formula	space group	case	functional	remark	result
elementary step MoO2I2* + * → MoO2I* + I* on Mo(111)	-	-	harmonic transition-state theory on r²SCAN+rVV10//rev-vdW-DF2	the same calculation in rev-vdW-DF2 missed its lab check on barriers; it probably has a faster way to split	log10 of the reaction probability per collision from the gas (300 °C) 0.0
CaF2	Fm-3m	La on Ca's site, net spin 0 μB at charge -1 and 1 μB at charge -2	DD-r²SCAN	such values missed their lab check	emission width at 0 K (hole capture at charge -2) 0.56 eV
insertion channel of the gas-phase GeH2 + GeCl4 reaction leading to GeH2ClGeCl3	-	-	PBE0-D3(BJ)//ωB97X-D3(BJ)	-	reaction enthalpy at 298 K -213.3 kJ/mol
Ag substituting for Al at the Σ3 (111)[1-10] symmetric tilt grain boundary in CsCl-type RuAl	-	1.62 solute atoms per nm²	r²SCAN + Landauer transport	this method missed its lab check on pure metals' clean boundaries; may not be converged	specific resistance added to the clean boundary's -0.25 fΩ m²; specific resistance 1.25 fΩ m²; mean electron reflection probability 63.5 %; Landauer conductance per area 0.5067 ×10¹⁵ S/m²
elemental silicon (Si)	Fd-3m	Zn interstitial at the perfect 60° dislocation, Burgers vector 1/2⟨110⟩, line along ⟨110⟩, glide plane (111), core structure: glide set, with a 5/7 ring and its core atoms paired along the line, one defect per 15.4 Å of line	HSE06 on r²SCAN geometries	the same calculation in r2SCAN missed its lab check	binding energy to the dislocation (positive if they attract, Fermi level at mid-gap, charge 0 at the core and +1 in the bulk) 1.56 eV; binding energy to the dislocation (positive if they attract, charge +1) 1.20 eV; binding energy to the dislocation (positive if they attract, charge 0) 1.73 eV
zinc-blende SiGe	F-43m	Sn on Ge's site next to interstitial H, an ordered alloy, charge 0, spin 1/2, about C3v symmetry, nucleus: Si with 1 H at 1.56 Å, 3 Ge at 2.39 Å and 1 Sn at 2.85 Å, 2.85 Å from the atom with the most spin	DD-PBE0 on HSE06 geometries	this charge is never the stable one; sensitive to the k-mesh; the isotropic part lacks core polarization	isotropic ²⁹Si hyperfine coupling a -7.59 MHz; axial ²⁹Si hyperfine coupling b (A∥ = a + 2b) 0.08 MHz
polar orthorhombic (Pca21) ZrO2 with Sn on 6.25% of the cation sites	-	(001) film at 0% biaxial strain, one quasi-random Zr30Sn2O64 cell, single domain, axis 1 the long one and 3 along the polarization as counted from fluorite	PBEsol	not checked against measurements	piezoelectric constant d33,f of a clamped film (along its normal) -5.34 pm/V
amorphous Ga-Zn oxide (Ga:Zn = 1:1)	-	Ga atom (bonded to 4 O; 3.11 Å from the defect) at interstitial H (charge +1; as a hydroxyl; nearest metals Ga at 2.4 Å, Zn at 2.6 Å, Ga at 2.7 Å, Zn at 2.9 Å and Ga at 3.1 Å)	r²SCAN	such values missed their lab check; a learned potential made the glass	quadrupole coupling C_Q of ⁷¹Ga 8.8 MHz; field-gradient asymmetry η 0.25
monoclinic zirconium(IV) oxide	-	(Mg_Zr + H_i) complex, charge 0, spin 1/2, about C1 symmetry, nucleus: O with 1 Mg at 2.12 Å and 3 Zr at 2.15 to 2.26 Å, 2.61 Å from the atom with the most spin	HSE06	this charge is never the stable one; the sign means little, as η is near 1	quadrupole coupling eQVzz/h of ¹⁷O -0.75 MHz; field-gradient asymmetry η 0.97
diffusion of the N vacancy along the Σ9 (221)[1-10] symmetric tilt grain boundary in rock-salt TiN	-	-	RPBE	not checked against measurements	segregation energy from the same defect in bulk TiN (negative if bound) -0.09 eV
elementary step Ni(CO)4* → Ni(CO)3* + CO* over the Si termination of NiSi2(111) covered by an additional 15.6 Si atoms per nm²	-	1.15 nm² cell	optB88-vdW//rev-vdW-DF2	this method puts whole depositions too far uphill	reaction energy (each species adsorbed separately) 0.07 eV
GaN(0001), with three Cl for every four top Ga atoms	-	reaction Ga* + Cl* + Hacnac(g) → Ga(acnac)* + HCl(g) (acnac = 4-iminopent-2-en-2-olate) at a top Ga atom (originally bonded to 3 N and 2 Cl), 1.05 nm² cell	rev-vdW-DF2//r²SCAN+rVV10	not checked against measurements; the polar slab has an unscreened field	reaction energy of the ligand's uptake 0.18 eV
surface-hydroxylated (0001) α-Al2O3 (areal density of bridging OH = 15.3 nm⁻²)	-	Al atom (bonded to 3 H and N, and to O of the surface) of intact adsorbed AlH3(NEtMe2), coverage 0.73 per nm²	r²SCAN ΔSCF on r²SCAN+rVV10 geometries	its lab check passed, but had no case like this; its calibration, in a metal, may not carry over	core-level Al 2p3/2 binding energy (from the vacuum level of the adsorbate-free surface, calibrated to one measured line) 77.36 eV
a-Si:H (10% H, H12Si108 cell)	-	reaction Si-H + CH3OH → Si-OCH3 + H2 of one molecule with one Si-H bond, at one 1.5 Å bond picked as typical, with the attacked Si bonded to H at 1.50, Si at 2.33, Si at 2.35 and Si at 2.48 Å, and the leaving H to 1 Si	r²SCAN+rVV10	this method missed its lab check on reaction energies; a learned potential made the glass; some cells of the glass have a lower form	reaction energy (from the free gas and the empty glass, with the by-product removed to the gas, negative if favourable) -0.06 eV
first saddle point on the aqueous path for Si-N bond cleavage in Si(OH)F2-NHSiH3, a cluster model of silicon nitride, by HF2⁻ with NH4⁺	-	3 further explicit waters, etchant at 1 mol/L, its parts already together, associative path; at this point: Si-F forms	ωB97M-V/SMD//B3LYP-D4	-	Si-N Wiberg bond order (bond to the leaving group) 0.81; intrinsic atomic orbital charge on the central Si 1.97 e; intrinsic atomic orbital charge on the leaving N -1.20 e; Si-F Wiberg bond order (forming bond) 0.17
amorphous InZnO_x (In/Zn = 1/3)	-	O atom (bonded to 1 In and 3 Zn; to 2 In and 2 Zn without the defect; 2.64 Å from the defect) at an O vacancy (charge 0; the missing O was bonded to 4 Zn; nearest metals Zn at 1.2 Å, Zn at 1.5 Å, Zn at 2.6 Å, Zn at 3.0 Å and Zn at 3.0 Å)	r²SCAN	not checked against measurements; a learned potential made the glass; it may ionize in a larger cell; includes a lasting rearrangement of the glass; with the core hole its sign may differ	initial-state O 1s binding-energy shift (relative to its element's mean in the defect-free film) 0.37 eV; initial-state O 1s binding-energy shift (relative to the same atom without the defect) 0.22 eV
initially unpassivated HfN(100) with fluorine adsorbed to an areal density of 2.5 atoms/nm²	-	reaction F(g) → F(surface), 0.81 nm² cell	rev-vdW-DF2//r²SCAN+rVV10	not checked against measurements	mean reaction energy (from zero up to this coverage) -6.32 eV
a 5-atom Ni cluster on bare TiC(100)	-	lowest form found, unreacted with the surface	RPBE	the same calculation in r2SCAN+rVV10 missed its lab check	binding energy per atom against isolated adatoms (positive if bound) 0.67 eV; energy to detach one atom as an isolated adatom 0.96 eV; energy per atom relative to the bulk metal 0.63 eV; binding energy per atom against free atoms (positive if bound) 3.50 eV; energy to split into adsorbed clusters of 3 and 2 atoms 1.50 eV
alpha-cristobalite SiO2 (101) surface carrying 4.9 × 10¹⁴ single silanols/cm²	-	band of the antisymmetric B-Cl stretch of Cl bonded to B (mixed with the skeletal bend at B bonded to two Cl and O; one mode per cell) at the reacting site after the step O-H* + BCl3 → O-BCl2* + HCl, 1.6 nm² cell	rev-vdW-DF2	such values missed their lab check in r2SCAN+rVV10; the product may have lower forms	harmonic wavenumber 906 cm-1
hydroxyl-covered monoclinic HfO2(-111) with OH densities of 2.3 nm⁻² (terminal) and 2.3 nm⁻² (bridging)	-	C atom (in C6H18N3Sn; bonded to 3 H and N; one of 6 alike) of the adsorbed product of the step O-H* + Sn(NMe2)4 → O-Sn(NMe2)3* + HNMe2, coverage 0.76 per nm²	HSE06 ΔSCF on r²SCAN+rVV10 geometries	not checked against measurements; the product may have lower forms	core-level C 1s binding-energy shift (relative to C bonded to 3 H and N in gaseous Sn(NMe2)4) -0.55 eV
fluorine incorporated in place of oxygen in an amorphous Ga-Zn-O network (Ga-to-Zn ratio of 2 to 1)	-	mean over sites	HSE06 (relaxed in HSE06)	a learned potential made the glass; not checked against measurements	transition level below conduction band (+1/-1) -0.24 eV
gas-phase dissociative ionization e⁻ + La(NEtMe)2(OH) → La(NEtMe)(OH)⁺ + NEtMe + 2 e⁻	-	-	ωB97M-V//ωB97X-D3(BJ)	not checked against measurements	thermochemical threshold energy at 0 K 8.00 eV
4H-carborundum	P63mc	(Sc_Si + O_i) complex, 4H polytype, charge +1, spin 1, on the quasi-cubic site of Si, about C1 symmetry, nucleus: Si with 4 C at 1.85 to 1.88 Å, 3.76 Å from the atom with the most spin	PBEsol on HSE06 geometries	the ground state is unsure; the isotropic part lacks core polarization	isotropic ²⁹Si hyperfine coupling a 6.09 MHz; axial ²⁹Si hyperfine coupling b (A∥ = a + 2b) -0.61 MHz
magnesium zinc oxide MgZnO2	Pmc21	Na_Zn defect, an ordered alloy	HSE06	not checked against measurements	zero phonon line (electron capture at charge 0) 3.25 eV; relaxation energy (electron capture at charge 0) 0.94 eV; mean phonon energy (electron capture at charge 0) 55 meV; lower bound on the Huang Rhys factor (electron capture at charge 0) 17.1; classical barrier to nonradiative capture (electron capture at charge 0) 1.43 eV; emission peak if radiative (electron capture at charge 0) 2.32 eV
gas-phase proton-transfer reaction SiBr2Cl2 + HCl → SiBrCl3 + HBr	-	-	transition-state theory with Eckart tunneling on ωB97M-V//ωB97X-D3(BJ)	this method missed its lab check on rates	log10 of the reaction probability per collision (100 °C, high-pressure limit) -27.2; log10 of the reaction probability per collision (200 °C, high-pressure limit) -22.3; log10 of the reaction probability per collision (300 °C, high-pressure limit) -19.0; log10 of the reaction probability per collision (400 °C, high-pressure limit) -16.8
crystalline Si(110) with a nitrided SiO2 overlayer	-	added O atom (bonded to 2 Si at 1.61 to 1.64 Å with an angle of 140°; 0.1 Å into the amorphous SiO2 from the interface) at an N dangling bond (backed by two Si) with O in place of the N (charge 0; 0.1 Å into the amorphous SiO2 from the interface) in a stack	PBEsol ΔSCF on HSE06 geometries	atoms' shifts narrowly missed their lab check; one small model of the interface	core-level O 1s binding-energy shift (relative to the mean line inside the amorphous SiO2 without the defect) -1.06 eV; initial-state part of the O 1s shift (relative to the mean line inside the amorphous SiO2 without the defect) -0.02 eV; final-state (screening) part of the O 1s shift (relative to the mean line inside the amorphous SiO2 without the defect) -1.04 eV
surface reaction CHCHCCHC* → CHCCHC* + CH* on the Si termination of HfSi(210) indexed with b < c < a	-	-	r²SCAN+rVV10//rev-vdW-DF2	the same calculation in rev-vdW-DF2 missed its lab check	activation barrier from the adsorbed reactant 1.70 eV
amorphous In-Ga-Zn oxide (In:Ga:Zn = 1:3:6)	-	O atom (neighbours Ga at 1.83 Å (which has 4 O), Ga at 1.85 Å (4 O), Zn at 2.36 Å (5 O)), defect-free, quenched sample 5, 1 eV broadening, energy scale calibrated to ZnO's measured peak	r²SCAN with a full core hole	not checked against measurements; a learned potential made the glass	peak cross-section of the O K-edge absorption (1st of 3 peaks) 1.22 Mb; peak cross-section of the O K-edge absorption (2nd of 3 peaks) 0.51 Mb; peak cross-section of the O K-edge absorption (3rd of 3 peaks) 0.39 Mb
β-Ga2O3(010), hydroxylated, terminal OH 5.8 nm⁻², bridging OH 5.8 nm⁻²	-	reaction O-Sn(tBu)(NMe2)2* + H2O → O-Sn(tBu)(NMe2)(OH)* + HNMe2 (co-reactant's ligand exchange; following O-H* + Sn(tBu)(NMe2)3 → O-Sn(tBu)(NMe2)2* + HNMe2; the grafted Sn is bonded to one O and one OH of the surface), 1.37 nm² cell	transition-state theory on rev-vdW-DF2//r²SCAN+rVV10	r2SCAN+rVV10 missed its lab check on barriers; a higher saddle may lie on the way; a lower path may exist; the barrier may be largely the molecule's release from another site	log10 of the rate of crossing the barrier in s⁻¹ (from the gas at 1 Torr, per free site, 100 °C) 1.2; log10 of the rate of crossing the barrier in s⁻¹ (from the gas at 1 Torr, per free site, 200 °C) 1.4; log10 of the rate of crossing the barrier in s⁻¹ (from the gas at 1 Torr, per free site, 300 °C) 1.6; log10 of the rate of crossing the barrier in s⁻¹ (from the gas at 1 Torr, per free site, 400 °C) 1.7; log10 of the rate constant of crossing the barrier in s⁻¹ (from the adsorbed state, 100 °C) 4.1; log10 of the rate constant of crossing the barrier in s⁻¹ (from the adsorbed state, 200 °C) 6.1
amorphous InZnO_x (In/Zn = 2/1)	-	O atom (bonded to 3 In at 2.00 to 2.11 Å), defect-free, quenched sample 7	LAK on r²SCAN geometries	such values missed their lab check; a learned potential made the glass	quadrupole coupling C_Q of ¹⁷O 4.22 MHz
β-Si3N4(0001) (NH2: 6.0 nm⁻², NH: 6.0 nm⁻²)	-	band of the wag of CH2 bonded to C and N (mixed with the umbrella of CH3 bonded to C; one mode per cell) at the reacting site after the step N-Hf(NH2)(NEtMe)2* + NH3 → N-Hf(NH2)2(NEtMe)* + HNEtMe (earlier: Hf(NEtMe)4 binds at N-H and loses NEtMe as HNEtMe, then NH3 replaces the grafted group's NEtMe with NH2, releasing HNEtMe), 1.5 nm² cell	r²SCAN+rVV10	not checked against measurements; the product may have lower forms	infrared intensity (per cell, field normal to the surface) 0.9 km/mol
the aqueous cleavage of the Zr-O bond of Zr(OH)3-OZr(OH)3 (a cluster model of ZrO2) by acid hydrolysis with H3O⁺	-	4 further explicit waters, etchant at 1 mol/L, hydrolysis	B3LYP-D4/C-PCM	this method missed its lab check; the metal has fewer neighbors than in many solids, so may react far more easily than its film; the metal may hold too few waters; ωB97M-V's barriers on metals are below measured ones; forms with a further bridge, which can be much lower, were left out	Gibbs energy rise at 25 °C (between the two points that set ωB97M-V's barrier) 52.5 kJ/mol